Simulation summary

gaseous TePhCl (name: chloro(phenyl)tellurium) was studied in ωB97X-D3(BJ), where its Te–C distance (center to ligand) equals 2.086 Å, its d(Te–Cl) equals 2.335 Å and its C–Te–Cl valence angle equals 96 degrees.